Simulation summary

amorphous phase of InGaZnO4 (270 K/ps quench), O atom (bonded to 2 In, 1 Ga and 1 Zn at 1.86 to 2.42 Å), pristine, quenched model 7; r²SCAN with semicore states (remark: such values missed their lab check; a learned potential made the glass); quadrupole coupling C_Q of ¹⁷O: 3.49 MHz